Calculated properties

[DFT-r2SCAN] Cu2InBSe4 (I-4), at 600 K: lattice thermal conductivity along the a axis = 1.6 W/mK, lattice contribution to the b-axis thermal conductivity = 1.6 W/mK, κ_L,c = 1.6 W/mK